ScF3(100) at its sixfold site, reaction Sc* + 3 F* + 3 HCOOH(g) → Sc vacancy + Sc(HCOO)3(g) + 3 HF(g) at a top Sc atom (originally bonded to 6 F), 1.62 nm² cell
functional: rev-vdW-DF2//r2SCAN+rVV10
remark: r2SCAN+rVV10 missed its lab check on which materials etch; includes a rearrangement of the surface; the vacancy's form may be peculiar to r2SCAN+rVV10
overall reaction energy per atom removed: 4.20 eV

amorphous HfOF2, reaction Hf* + 4 F* + 4 H2(g) → Hf vacancy + HfH4(g) + 4 HF(g) at a top Hf atom (originally bonded to 6 F), 1.39 nm² cell
functional: ωB97M-V//r2SCAN+rVV10
remark: r2SCAN+rVV10 missed its lab check on which materials etch; one site of one small amorphous model
overall reaction energy per atom removed: 12.07 eV

SnF₄ surface with (001) orientation, reaction Sn* + 4 F* + NMe3(g) → Sn vacancy + SnF4(NMe3)(g) at a top Sn atom (originally bonded to 6 F), 1.65 nm² slab cell
functional: ωB97M-V//r2SCAN+rVV10
remark: not checked against measurements
overall reaction energy per atom removed: 2.74 eV

CaF₂ (bulk) (Fm-3m), etch reaction CaF2(s) + 2 HBr(g) → CaBr2(g) + 2 HF(g)
functional: RPBE//r2SCAN+rVV10
remark: only r2SCAN+rVV10 has a lab check's verdict
overall reaction energy per atom removed: 2.68 eV

YF₃ surface with (010) orientation, reaction Y* + 3 F* + 2 CH3OH(g) → Y vacancy + YF(OCH3)2(g) + 2 HF(g) at a top Y atom (originally bonded to 8 F), 1.66 nm² slab cell
functional: rev-vdW-DF2//r2SCAN+rVV10
remark: r2SCAN+rVV10 missed its lab check on which materials etch
overall reaction energy per atom removed: 6.70 eV

MgF2(110), reaction Mg* + 2 F* + THF(g) → Mg vacancy + MgF2(THF)(g) at a top Mg atom (originally bonded to 5 F), 1.58 nm² cell
functional: r2SCAN+rVV10
remark: not checked against measurements
overall reaction energy per atom removed: 4.88 eV

LaF₃ surface with (0001) orientation, reaction La* + 3 F* + 3 CH3SH(g) → La vacancy + La(SCH3)3(g) + 3 HF(g) at a top La atom (originally bonded to 9 F), 1.33 nm² slab cell
functional: rev-vdW-DF2//r2SCAN+rVV10
remark: r2SCAN+rVV10 missed its lab check on which materials etch
overall reaction energy per atom removed: 8.14 eV

a-ZrF₄, reaction Zr* + 4 F* + 3 HBr(g) → Zr vacancy + ZrFBr3(g) + 3 HF(g) at a top Zr atom (originally bonded to 6 F), 1.39 nm² slab cell
functional: HSE06-D3(BJ)//r2SCAN+rVV10
remark: r2SCAN+rVV10 missed its lab check on which materials etch; one site of one small amorphous model
overall reaction energy per atom removed: 3.07 eV